{"compound": "*CHCHCCH → *CHCCHC + *H over Ir(100)", "method": "rev-vdW-DF2", "C-H bond length in the transition state (breaking bond) [Å]": 1.49, "magnitude of the TS imaginary frequency with the slab atoms held fixed [cm^-1]": 795, "total net Bader charge of the adsorbed species in the TS geometry [e]": -0.61, "ZPE correction to the forward barrier [eV]": -0.13}
{"compound": "one adsorbed palladium atom on a dimerized Si(100)-(2×1) surface whose dimer atoms each carry a single hydrogen atom", "method": "r²SCAN+rVV10", "remark": "this method missed its lab check on barriers; the adatom is metastable, as it's lower once it enters or rearranges the surface", "Ed (hopping, easiest direction) [eV]": 0.505, "surface migration energy by the hopping mechanism, second easiest direction [eV]": 0.530}
{"compound": "RhSi", "space_group": "No. 62", "system": "Zn substituting for Si, Δμi ≤ 0 and vacancy E_f ≥ 0 as the only bounds on the rich limits, no limits from other compounds", "method": "PBEsol on r²SCAN geometries", "remark": "not checked against measurements", "defect formation energy of dissolved Zn, Rh-rich chemical potentials, bulk Zn reference [eV]": -0.23, "defect formation energy of dissolved Zn, Si-rich chemical potentials, bulk Zn reference [eV]": 1.54}
{"compound": "pristine bixbyite-type In₂O₃(111)", "system": "surface In atom (bonded to 5 O, and to I of the adsorbate; 0.8 Å below the adsorbate-free surface's top heavy atom) beside reacted SiH2I2 (split into H2ISi (on O) and I (on In)), coverage 0.56 × 10¹⁴ cm⁻²", "method": "r²SCAN ΔSCF on r²SCAN+rVV10 geometries", "remark": "its lab check passed, but had no case like this; its calibration, in a metal, may not carry over; other products may be lower", "BE(In 3d5/2) relative to E_vac of the surface prior to adsorption (single-line experimental calibration) [eV]": 449.22}
{"compound": "rupture of the Si-O bond of Si(OH)₂-O in cyclic Si(OH)₂O(SiH₂O)₃ by H₂PO₄⁻ in water, Si(OH)₂O(SiH₂O)₃ serving as a cluster model of SiO₂", "system": "plus 3 explicit H2O, etchant conc. 1 M, proceeding associatively", "method": "PBE0-D3(BJ)/SMD//B3LYP-D4", "remark": "this method missed its lab check; the change with temperature is unreliable", "log10 of the Eyring rate constant per bond (s⁻¹) at 80 °C and 1 M etchant": 1.0, "log10 of the Eyring rate constant per bond (s⁻¹) at 160 °C and 1 M etchant": 1.2}
{"compound": "a-InGaZnO (In:Ga:Zn = 2:3:1)", "system": "O atom (bonded to 2 In and 1 Ga; 3.72 Å from the defect) at an O vacancy (charge +2; the missing O was bonded to 4 In; nearest metals In at 2.2 Å, In at 2.4 Å, In at 2.6 Å, Ga at 2.7 Å and In at 2.8 Å)", "method": "r2SCAN meta-GGA", "remark": "such values missed their lab check; a learned potential made the glass", "¹⁷O NMR quadrupolar coupling parameter C_Q [MHz]": 5.69, "η (EFG)": 0.31}
{"compound": "alpha-quartz O₂Si", "system": "Tc substituting for Si, charge +1, spin 1, about C2 symmetry, nucleus: O with 2 Si at 1.60 to 1.62 Å, 3.53 Å from the atom with the most spin, mean of 2 alike", "method": "r²SCAN on HSE06 geometries", "remark": "in a test radical the isotropic part was over 25% off the all-electron value", "isotropic ¹⁷O HFCC [MHz]": -0.67, "¹⁷O anisotropic HFCC A_aniso (A∥ = A_iso + 2A_aniso) [MHz]": -0.33}
{"compound": "amorphous Ga-Zn mixed oxide with a molar Ga-to-Zn ratio of 2:1", "system": "Ga atom (bonded to 4 O at 1.83 to 1.90 Å), sample 3, generated by quenching, no defect introduced", "method": "LAK on r²SCAN geometries", "remark": "such values missed their lab check; a learned potential made the glass", "C_Q(⁷¹Ga) [MHz]": -12.3}
{"compound": "(0001) face of ruthenium with 25% of its hcp hollows filled by oxygen in a 2×2 superstructure", "system": "C atom (bonded to 3 H and C; one of 12 alike) of intact adsorbed Hf(OtBu)4, coverage 0.57 × 10¹⁴ cm⁻²", "method": "PBEsol ΔSCF on r²SCAN+rVV10 geometries", "remark": "its lab check passed, but had no case like this; a bond of the surface opens", "C 1s BE (vs. EF, one-point calibration to experiment) [eV]": 284.63}
{"compound": "a-InGaZnO₄ terminated by OH at an areal density of 6.9 nm⁻²", "system": "band of the Ga-O stretch of OH bonded to Ga and In (one mode per cell) at the reacting site after the step O-MoO2Cl* + H2O → O-MoO2(OH)* + HCl (earlier: MoO2Cl2 binds at O-H and loses Cl as HCl), slab model with a cell area of 1.2 nm²", "method": "r²SCAN+rVV10", "remark": "one small patch, and a learned potential made the glass; the product may have lower forms", "avg. bond length (stretching bonds) [Å]": 1.898, "bond-parallel Cartesian force constant k∥ between the two bonded atoms [eV/Å²]": 9.8, "participation of the named motion in the band [%]": 71}
{"compound": "a free-standing (111) film of 6 cation layers cut from polar orthorhombic (Pca21) ZrO2", "system": "polar axis c, with 1 × (OH⁻ added on the positive face and H⁺ added on the negative face), doped with 1 La for Zr and 1 interstitial H per 46 Å² cell, dopants in the outermost cation layer at the polarization's negative face", "method": "PBEsol on r²SCAN+rVV10 geometries", "remark": "not checked against measurements", "E_sol (from H₂O and hexagonal La₂O₃, releasing m-ZrO₂) [eV per La]": -1.644}
{"compound": "amorphous Ga-Zn mixed oxide with a molar Ga-to-Zn ratio of 1:5", "system": "Ga atom (bonded to 4 O at 1.81 to 1.88 Å) (the higher in coupling of 2 such), sample 5, generated by quenching, no defect introduced", "method": "LAK on r²SCAN geometries", "remark": "such values missed their lab check; a learned potential made the glass", "C_Q(⁷¹Ga) [MHz]": 16.2}
{"compound": "amorphous Si₃N₄ with NH₂ and NH surface densities of 4.3 and 4.3 nm⁻²", "system": "etch step (*N)2(*NH)Si(OH) + H2O(g) → (*N)2Si(OH)2···*NH2 (H2O adding across the Si-N back bond (to *NH), with a neighbouring group of the surface as the proton's relay), at the Si initially bonded to O (1.64 Å) and three N (1.71, 1.79 and 1.86 Å), 1.16 nm² cell", "method": "r²SCAN+rVV10", "remark": "this method missed its lab check on barriers; its edge-sharing tetrahedra may be unusually reactive; one patch of a glass that a learned potential made; one site of one small amorphous model; other bonds change too; the surface is metastable, as it has a lower form", "activation barrier relative to the adsorbed reactants [eV]": 2.63, "ΔETS vs. isolated reactants [eV]": 1.87, "reverse barrier [eV]": 4.40}
{"compound": "F/AlN(0001) at θ = 0.75 F per surface Al", "system": "surface Al atom (bonded to F and 3 N; 1.7 Å below the adsorbate-free surface's top heavy atom; one of 2 alike) beside intact adsorbed TiCl4, coverage 1.00 × 10¹⁴ cm⁻²", "method": "r²SCAN+rVV10", "remark": "the slab has an unscreened polarization field; a bond of the surface opens", "Al–F bond length [Å]": 1.65, "shortest Al-N bond distance [Å]": 1.90, "longest Al-N bond distance [Å]": 1.94}
{"compound": "wurtzite AlN with Hf on 6.25% of the cation sites and compensating vacancies on 2.08% of the cation sites", "system": "(0001) film at 0% biaxial strain, one quasi-random Al44Hf3N48 cell, uniform polarization reversal through the layered hexagonal structure", "method": "r2SCAN meta-GGA", "remark": "the same calculation in r2SCAN+rVV10 missed its lab check; real films switch at far lower fields", "intrinsic Ec from the steepest slope of the path (forward) [MV/cm]": 29.9, "intrinsic Ec from the steepest slope of the path (backward) [MV/cm]": 30.0}
{"compound": "Ga vacancy near the interface of Si₃N₄ on the polar faces of Al₀.₂₅Ga₀.₇₅N", "system": "depth 3.2 Å into Al₀.₂₅Ga₀.₇₅N from interface 1 (metal-face Al₀.₂₅Ga₀.₇₅N(0001)/Si₃N₄ interface), bonded to 4 N", "method": "TASK", "remark": "one site in one model; the same calculation in HSE06 missed its lab check", "E(0/-1) − EV, with EV of Al₀.₂₅Ga₀.₇₅N [eV]": 1.09, "E(-1/-2) − EV, with EV of Al₀.₂₅Ga₀.₇₅N [eV]": 1.41, "E(-2/-3) − EV, with EV of Al₀.₂₅Ga₀.₇₅N [eV]": 1.89}
{"compound": "monoclinic HfO₂", "system": "N substituting for O next to Ta substituting for Hf, charge +1, spin 1/2, on the O site with 3 Hf at a mean 2.08 Å, about C1 symmetry, nucleus: Hf with 6 O at 2.03 to 2.24 Å and 1 N at 2.22 Å, 2.22 Å from the atom with the most spin", "method": "PBEsol on HSE06 geometries", "remark": "this charge is never the stable one", "site spin magnetisation (Voronoi-cell integration) [electrons]": -0.005}
{"compound": "glassy GeS₂", "system": "reaction S-S + CH3OH → S-OCH3 + H-S of one molecule with one S-S bond, at one 2.06 Å bond picked as typical, with the attacked S bonded to 1 S and 1 Ge, and the leaving S to 2 S at an angle of 107° to the bond", "method": "r²SCAN+rVV10", "remark": "not checked against measurements; a learned potential made the glass", "relative energy ΔE of the reactant complex (free gas + empty glass = 0) [eV]": -0.55}
{"compound": "amorphous In-Zn mixed oxide with a molar In-to-Zn ratio of 1:3", "system": "Zn atom (with a share of the trapped electrons; neighbours O at 1.97, 2.09 and 2.12 Å; nearest metal In at 2.55 Å; 4.7 Å from the defect) at interstitial H (charge -1; as a hydroxyl; nearest metals In at 2.6 Å, Zn at 2.7 Å, In at 2.7 Å, Zn at 2.9 Å and Zn at 2.9 Å)", "method": "r2SCAN meta-GGA", "remark": "a learned potential made the glass; it may ionize in a larger cell; metals trap two of the electrons, and in HSE06 such forms are almost never as stable as charge +1; includes a lasting rearrangement of the glass", "s-electron gain inside the atomic sphere vs. the same atom with no defect": 0.08}
{"compound": "O_i at the 52.2° Σ75 (3 4̄ 0)/(2 1̄1 10) asymmetric GB in NiAl (CsCl type)", "system": "site at rank 1 of 141 in descending stability according to a machine-learned interatomic potential, solute atoms per area 0.81 nm⁻²", "method": "r2SCAN meta-GGA", "remark": "not checked against measurements; counted from an added atom in the bulk, though it's lower there on a host's site; may depend on the cell's size", "segregation energy from an interstitial site in bulk NiAl (negative if bound) [eV]": -2.16}
{"compound": "GaF3(01-12) at its fivefold site", "system": "reaction Ga(CF3COO)* + F* + CF3COOH(g) → Ga(CF3COO)2* + HF(g) at a top Ga atom (originally bonded to 5 F), 2.01 nm² cell", "method": "HSE06-D3(BJ)//r²SCAN+rVV10", "remark": "not checked against measurements; a state may be metastable", "reaction energy of the ligand's uptake [eV]": 0.11}
{"compound": "zinc-blende InP", "system": "P antisite on the In site next to Sn substituting for In, charge +1, Cs symmetry, local vibrational mode: the 6th highest of 11, mostly of atoms other than the defect's P, in a phonon gap", "method": "r2SCAN meta-GGA", "remark": "its lab check passed, but had no case like this", "harmonic wavenumber ν̃ [cm^-1]": 270}
{"compound": "non-crystalline Ga₂O₃", "system": "O atom (bonded to 3 Ga; 2.72 Å from the defect) at an O vacancy with one H 2.5 Å away (charge -1; as H on metal; the missing O was bonded to 3 Ga; the metals nearest to the vacant site are Ga at 1.1 Å, Ga at 1.6 Å, Ga at 2.5 Å, Ga at 3.1 Å and Ga at 3.4 Å)", "method": "HSE06 on r²SCAN geometries", "remark": "such values missed their lab check; a learned potential made the glass; metals trap two of the electrons", "¹⁷O NMR quadrupolar coupling parameter C_Q [MHz]": 6.71}
{"compound": "gaseous GeH(CF3)", "system": "name: hydrido(trifluoromethyl)germanium", "method": "binary-encounter-Bethe (BEB) theory on G0W0 levels//ωB97X-D3(BJ)", "remark": "not checked against measurements", "total ionization cross section at an incident electron energy of 100 eV [Å²]": 8.73, "total ionization cross section at an incident electron energy of 200 eV [Å²]": 7.50, "total ionization cross section at an incident electron energy of 500 eV [Å²]": 4.73, "total ionization cross section at an incident electron energy of 1000 eV [Å²]": 2.96}
{"compound": "Fe", "space_group": "Im-3m", "system": "Ta on Fe's site at the 1/2⟨111⟩ screw dislocation, Burgers vector 1/2⟨111⟩, line along ⟨111⟩, one defect per 7.4 Å of line", "method": "RPBE", "remark": "functionals differ widely in iron", "Hirshfeld moment on the Ta atom at the dislocation core [μB]": 0.60}
{"compound": "gaseous Htriaz", "system": "name: 1,3-diisopropyltriazene", "method": "G0W0@ωB97X-D3(BJ)//ωB97X-D3(BJ)", "electron binding energy of occupied level 1, numbered downward from the highest with degenerate levels taken together [eV]": 8.9, "electron binding energy of occupied level 2, numbered downward from the highest with degenerate levels taken together [eV]": 11.7, "electron binding energy of occupied level 3, numbered downward from the highest with degenerate levels taken together [eV]": 12.0, "electron binding energy of occupied level 4, numbered downward from the highest with degenerate levels taken together [eV]": 12.5, "electron binding energy of occupied level 5, numbered downward from the highest with degenerate levels taken together [eV]": 12.9, "electron binding energy of occupied level 6, numbered downward from the highest with degenerate levels taken together [eV]": 13.5}
{"compound": "Bi substituting for Cu at the Σ9 (221)[1-10] symmetric tilt grain boundary in fcc Cu", "system": "one Bi atom per 0.39 nm² of boundary, pulled along its normal at 0 K with the lateral lattice held, 80-site bicrystal 5.1 Å across at its narrowest with boundaries 12 Å apart, strain counted from the clean bicrystal's length", "method": "r2SCAN meta-GGA", "d(Cu–Cu) of the most-stretched pair at ε = 0% [Å]": 2.57, "maximum void radius (center to nearest nucleus) at 0% strain [Å]": 2.0}
{"compound": "F-terminated α-Al₂O₃(0001) (10.2 F/nm²)", "system": "ligand transfer F* + B(CH3)3 → CH3* + BF(CH3)2, which hands CH3 to a top Al atom (originally bonded to 2 O and 2 F), in-plane supercell area: 1.37 nm2", "method": "r²SCAN+rVV10", "remark": "not checked against measurements; the starting site has a lower form", "energy of the most strongly bound state found relative to the separated reactants [eV]": -0.83, "reaction energy from the most strongly bound state found to the separated products [eV]": 0.93}
{"compound": "amorphous Ga-Zn mixed oxide with a molar Ga-to-Zn ratio of 5:1", "system": "O atom (neighbours Ga at 1.81 Å (which has 4 O), Ga at 1.83 Å (4 O), Zn at 2.08 Å (5 O); 2.68 Å from the defect) at an O vacancy (charge 0; the missing O was bonded to 3 Ga; nearest metals Ga at 1.6 Å, Ga at 1.7 Å, Ga at 2.3 Å, Ga at 3.2 Å and Ga at 3.3 Å)", "method": "LAK ΔSCF on r²SCAN geometries", "remark": "not checked against measurements; a learned potential made the glass; includes a lasting rearrangement of the glass", "core-electron binding energy shift ΔCEBE of O 1s from the O mean in the defect-free film [eV]": -0.25}
{"compound": "amorphous Ga-Zn mixed oxide with a molar Ga-to-Zn ratio of 1:1", "system": "Ga atom (bonded to 5 O; 3.79 Å from the defect) at an O vacancy with one H 4.0 Å away (charge -1; as H on metal; the missing O was bonded to 2 Ga and 2 Zn; the metals nearest to the vacant site are Ga at 1.3 Å, Zn at 1.8 Å, Zn at 2.1 Å, Zn at 3.2 Å and Zn at 3.4 Å)", "method": "r2SCAN meta-GGA", "remark": "not checked against measurements; a learned potential made the glass; metals trap two of the electrons; without the cell's charged background, about 0.2 eV higher per unit of positive charge; with the core hole its sign may differ", "Ga 1s XPS binding energy shift (initial-state approximation) referenced to the mean of all Ga sites in the defect-free film [eV]": -0.49, "defect-induced initial-state shift in the Ga 1s binding energy of the same atom [eV]": -0.10}
{"compound": "rhombohedral perovskite AlLaO₃", "system": "H at an interstitial site next to H at an interstitial site, charge +2, Ci symmetry, atom: the other of the defect's two H, with 1 O and 2 La as neighbours", "method": "r2SCAN meta-GGA", "Einstein wavenumber ν̃_E in the stiffest direction with the remaining atoms held fixed [cm^-1]": 3318, "ν̃_E (intermediate-stiffness axis, all other atoms fixed) [cm^-1]": 1132, "ν̃_E (softest axis, all other atoms fixed) [cm^-1]": 704}
{"compound": "NiSi(010) (clean surface, Pnma indexing, b = shortest axis)", "system": "C atom (bonded to 3 H and B, and to Si of the surface) of intact adsorbed BMe3, coverage 0.89 × 10¹⁴ cm⁻²", "method": "PBEsol ΔSCF on r²SCAN+rVV10 geometries", "remark": "its lab check passed, but had no case like this; the thin slab distorts; the surface is metastable, as it has a lower form", "C 1s BE (vs. EF, one-point calibration to experiment) [eV]": 284.43}